Simulation summary

* Ba3TeS2 (Immm): r²SCAN+rVV10 energy separation between the two highest valence bands 0.07 eV
* K3V5O14 (P31m): r2SCAN energy separation between the two highest valence bands 0.01 eV
* tetragonal LiCuGa2Se4 (I-42m, tetragonal): r2SCAN energy separation between the two highest valence bands 0.00 eV
* monoclinic SrCeMoN4 (P21/m, monoclinic): r2SCAN energy separation between the two highest valence bands 0.30 eV
* tetragonal ordered Mg0.5Cd0.5Te (I-42d, tetragonal): r²SCAN+rVV10 energy separation between the two highest valence bands 0.00 eV
* orthorhombic K2NaCaCl5 (Cmc21, orthorhombic): r²SCAN+rVV10 energy separation between the two highest valence bands 0.00 eV
* rhombohedral CH6F6N3P (R-3m, rhombohedral): r²SCAN+rVV10 energy separation between the two highest valence bands 0.00 eV
* orthorhombic lithium arsenate (Pmn21, orthorhombic): r2SCAN energy separation between the two highest valence bands 0.05 eV
* monoclinic LiErW2O8 (P2/c, monoclinic): r2SCAN energy separation between the two highest valence bands 0.00 eV
* KSrBO3 (P63/mmc): r2SCAN energy separation between the two highest valence bands 0.00 eV
* orthorhombic RbAgCu2Cl4 (I222, orthorhombic): r²SCAN+rVV10 energy separation between the two highest valence bands 0.74 eV
* monoclinic KP2HS6 (C2/c, monoclinic): r²SCAN+rVV10 energy separation between the two highest valence bands 0.06 eV